Computed values

| crystal | space group | method | ΔHf [eV atom⁻¹] | measured |
|---|---|---|---|---|
| MnAlB₄ | I4̄m2, tetragonal | r2SCAN | -0.08 | - |
| Cu₂FeAlS₄ | I4̄2m, tetragonal | r2SCAN | -0.73 | - |
| BaCaB₄C₄ | P4/mbm, tetragonal | r2SCAN | -0.35 | - |
| Fe2CuAuP2 | P21/m | r²SCAN+rVV10 | -0.05 | - |
| Cu3Ga2Sb3 | P1 | r²SCAN+rVV10 | 0.09 | - |
| NaSi₂N₃ | Cmc2₁, orthorhombic | HSE06 | -1.10 | - |
| CoPdZrO6 | P21 | r²SCAN+U | -1.71 | - |
| Ag₂AlSn₃Ge₃ | Pmma, orthorhombic | r2SCAN | 0.04 | - |
| Nb₂MoTe₄ | P1, triclinic | r²SCAN+rVV10 | -0.41 | - |
| MnB | I41/amd | r2SCAN | -0.46 | MnB (Pnma): formation enthalpy = -75.31 kJ/mol (298 K) |
| CoAuS2 | R-3m | r2SCAN | -0.44 | - |
| Co₄PdS₅ | P4₂/mmc, tetragonal | r2SCAN | -0.50 | - |
| LiV₇As₈ | C2/m, monoclinic | r2SCAN | -0.62 | - |
| SrZnNiO₃ | C2/m, monoclinic | r²SCAN+U | -1.90 | - |
| PbCu₂O₂ | C2/c, monoclinic | r2SCAN | -0.79 | - |
| AgCrO₄ | P4/n, tetragonal | r²SCAN+U | -1.10 | - |